First-principles data

zinc blende Si0.5Ge0.5 in F-43m, No. 216, interstitial B (B(i)), an ordered alloy, charge 0, spin 1/2, about Cs symmetry, nucleus: B with 2 Si at 1.95 to 1.96 Å and 1 Ge at 1.98 Å, part of the defect, 1.98 Å from the atom with the most spin | r2SCAN on HSE06 geometries (remark: this charge is never the stable one; rough, as it's sensitive to the k-mesh; in a test radical the isotropic part was over 25% off the all-electron value) | ¹¹B Fermi contact term A_iso 5.12 MHz | b(¹¹B) (A∥ = a + 2b) 1.66 MHz
gas-phase dissociative ionization e⁻ + SnMe3(NC4H8) → SnMe2(NC4H8)⁺ + CH3 + 2 e⁻, ligand: pyrrolidino | ωB97M-V//ωB97X-D3(BJ) (remark: not checked against measurements) | thermochemical threshold Eth(0 K) 8.77 eV
beta-gallia, vacancy–Ge defect pair (Va(Ga)–Ge(Ga)), charge -1, spin 1/2, on the Ga site with 4 O at a mean 1.84 Å and the Ga site with 4 O at a mean 1.84 Å, about Cs symmetry | HSE06 (remark: this charge is never the stable one) | combined contribution of all gallium atoms to the net spin magnetisation -0.02 electrons | combined contribution of all germanium atoms to the net spin magnetisation 0.00 electrons | combined contribution of all oxygen atoms to the net spin magnetisation 1.02 electrons
beta-silicon nitride, interstitial Ir (Ir(i)), net spin 1 μB at charge -2 and 0 μB at charge -3, in a metastable form at charge -3 | r2SCAN + one-dimensional multiphonon theory with HSE06 coupling (remark: one charge is never the lowest (negative U); the repulsion is overstated; such values missed their lab check badly, and real capture can be far faster) | direct multiphonon-emission cross section for conduction-band electron capture at 300 K, q = -2 2.9e-22 cm²